Simulation summary

Within PBEsol ΔSCF on HSE06 geometries, a Zr atom (bonded to 7 O at 2.06 to 2.45 Å; 2.1 Å from the defect's centre; 0.5 Å into the amorphous ZrO2 from the interface) at an O vacancy (charge +2; 0.6 Å into the amorphous ZrO2 from the interface) in a stack of ZrO$_{2}$ on Al$_{2}$O$_{3}$ (both amorphous) (remark: atoms' shifts narrowly missed their lab check; one small model of the interface; includes a wider rearrangement of the stack) is found to have an E$_{B}$ − ⟨E$_{B}$⟩ for Zr 3d (average taken inside the amorphous ZrO$_{2}$ without the defect) of 1.11 eV, an initial-state contribution to the Zr 3d core-level shift relative to the mean line position inside defect-free amorphous ZrO$_{2}$ of 1.12 eV and a final-state relaxation component of the zirconium 3d photoemission shift from the average line inside the amorphous ZrO$_{2}$ before the defect is introduced of -0.01 eV.